Computed values

HfTiSe2Te2 (No. 164), neutral Se antisite on the Te site, supercell size: 54 atoms
functional: HSEsol
density of states N(E) averaged over approximately E_F ± 0.4 eV: 0.310 states/eV per atom

alpha-cristobalite germanium dioxide (No. 92), Sb replacing Ge, 1/8 substitution
functional: r²SCAN+rVV10
remark: doubtful: it includes the strain energy of another functional's geometry
ΔE_sub: 2.59 eV

epsilon-dititanium nitride (1 1 0) surface, 3.5-Å-thick slab
functional: BEEF-vdW
density of states N(E) averaged over approximately E_F ± 0.2 eV: 0.884 states/eV per atom

TaNbSn (I4mm), (100) surface, 7.0 Å film
functional: DFT (r2SCAN)
computed VBM–CBM gap: 0.00 eV

RuPt3 (P4/mmm)
functional: PET-MAD-S 1.6 (machine-learned potential)
volume: 14.8 Å³/atom

LiSr4Ta2NbO12 (No. 139)
functional: DFT-LDA
remark: doubtful: it includes the strain energy of another functional's geometry
enthalpy of formation: -3.24 eV/atom

V6W5Mo (No. 12), Nb replacing W (site 2 of 3), 1/10 substitution
functional: hybrid DFT (HSE06)
remark: doubtful: it includes the strain energy of another functional's geometry
ΔE_sub: 0.42 eV

PdAu3Cu2In3 (No. 189), neutral interstitial Cu, 27-atom supercell, elemental reference states
functional: DFT (r2SCAN)
remark: doubtful
defect formation enthalpy ΔH_f: 0.41 eV

CaPtP (P63/mmc)
functional: SevenNet-l3i5 (machine-learned potential)
remark: without LO-TO splitting
highest phonon wavenumber at q = 0 (without LO–TO splitting): 244 1/cm

Z phase (NbCrN), In replacing Cr, 1/8 substitution
functional: r²SCAN+rVV10
density of states N(E) averaged over approximately E_F ± 0.4 eV: 0.426 states/eV per atom

Mg2PdSn2 (No. 141)
functional: DFT (r2SCAN)
density of states N(E) averaged over approximately E_F ± 0.2 eV: 0.200 states/eV per atom

MoCo5 (No. 189)
functional: MACE-MPA-0 (machine-learned potential)
K_0: 212 GPa